Calculated properties

Formula  Symmetry  System  Functional  Cell volume per atom [Å³/atom]
SrCu2O2  I41/amd  -2% biaxial strain in the (100) plane  GGA-PBEsol  14.1
HfZr₃Pb₂As₂  P-6m2  -  PET-OMat-S (machine-learned potential)  22.9